| Formula | Space group | Case | Method | Remark | Result |
|---|---|---|---|---|---|
| FeCoAgPb | F-43m | at 3 GPa | DFT-PBEsol | doubtful | density of states N(E) averaged over approximately E_F ± 0.2 eV 0.597 states/eV per atom; spin polarization ratio near the Fermi energy -35.45 % |
| Ca2Ge | P63/mmc | - | DFT-PBE | doubtful: it includes the strain energy of another functional's geometry | formation energy from the elements -0.56 eV per atom |